| crystal | symmetry | theory | result | experiment |
|---|---|---|---|---|
| ZnTe | P6₄22, no. 181 | r2SCAN | mean electron mass 0.09 m_e | ZnTe (phase not stated): electron mass 0.122 m_e (3.5 K, cyclotron resonance) |
| CdI2-type HfS₂ | - | rev-vdW-DF2 | hole mass (harmonic mean over directions) 0.708 m_e | - |